DFT results

Task: estimate the PBE result for a freestanding sheet of ordered ZrNCl0.75Br0.25 (remark: doubtful).
Answer: EA 4.77 eV